Simulation summary

## antifluorite dilithium oxide, -4.5% equibiaxial strain in (110)
GGA-PBEsol results
lowest optical phonon at the zone centre (negative if imaginary): 449.8 cm⁻¹
mean lattice thermal conductivity at 300 K: 31.10 W/(m K)
mean lattice thermal conductivity at 300 K with a single isotope of each element: 32.42 W/(m K)

## ordered Hf0.5Ti0.5Cu2In (space group #123)
HSE results
lowest optical phonon at the zone centre (negative if imaginary): 64.97 cm⁻¹

## 3R-LaCuO2
GGA-PBEsol results
lowest optical phonon at the zone centre (negative if imaginary): 114.2 cm⁻¹
mean electronic relative permittivity: 4.965
long-wavelength refractive index (mean over directions): 2.228
birefringence (extraordinary less ordinary index): -0.115

## Ruddlesden-Popper Ba2ZrO4, -1.5% equibiaxial strain in (001)
SevenNet-l3i5+D3(BJ) (machine-learned potential) results
lowest optical phonon at the zone centre (negative if imaginary): 83.55 cm⁻¹

## YCrSi (space group P4/nmm)
SevenNet-l3i5 (machine-learned potential) results
remark: not the ground state
lowest optical phonon at the zone centre (negative if imaginary): 30.64 cm⁻¹

## Au2CdSnSeTe3 (space group #8)
GGA-PBEsol results
lowest optical phonon at the zone centre (negative if imaginary): 11.07 cm⁻¹

## MgRh3B (space group Pm-3m)
DFT-LDA results
lowest optical phonon at the zone centre (negative if imaginary): 112.3 cm⁻¹

## La3ZnIn2 (space group P4/mmm)
WC results
lowest optical phonon at the zone centre (negative if imaginary): 59.64 cm⁻¹

## TiZnIn2 (space group P4/mmm)
GGA-PBEsol results
remark: doubtful: differences from other cells or methods may come from unequal k-meshes, smearings or other settings
lowest optical phonon at the zone centre (negative if imaginary): 98.75 cm⁻¹

## ordered Cs0.2K0.8H (space group #12), -1.5% biaxial strain parallel to (001), zero out-of-plane strain
GGA-PBEsol results
lowest optical phonon at the zone centre (negative if imaginary): 47.30 cm⁻¹
mean electronic relative permittivity: 3.006
long-wavelength refractive index (mean over directions): 1.734

## SNF (space group #114)
PET-MAD-S 1.6+D3(BJ) (machine-learned potential) results
lowest optical phonon at the zone centre (negative if imaginary): 53.19 cm⁻¹

## InGaO3 II, +0.8% equibiaxial strain in (11-20)
GGA-PBEsol results
lowest optical phonon at the zone centre (negative if imaginary): 81.13 cm⁻¹
mean lattice thermal conductivity at 300 K: 19.88 W/(m K)
lattice thermal conductivity across the c axis at 300 K: 20.96 W/(m K)
lattice thermal conductivity along the c axis at 300 K: 17.71 W/(m K)
mean lattice thermal conductivity at 300 K with a single isotope of each element: 19.96 W/(m K)

## MgTi2Rh (space group #99), P = 6 GPa
HSE results
lowest optical phonon at the zone centre (negative if imaginary): 172.0 cm⁻¹

## BiNbO4 (space group Cmc21), +2.25% uniaxial strain along [010]
r²SCAN results
lowest optical phonon at the zone centre (negative if imaginary): -97.17 cm⁻¹
mean electronic relative permittivity: 5.835
long-wavelength refractive index (mean over directions): 2.416

## Au2CuSiTe4 (space group #82)
GGA-PBEsol results
lowest optical phonon at the zone centre (negative if imaginary): 30.83 cm⁻¹

## Si5C (space group #187), uniaxially strained by -1% along [1-100]
r²SCAN results
lowest optical phonon at the zone centre (negative if imaginary): 74.13 cm⁻¹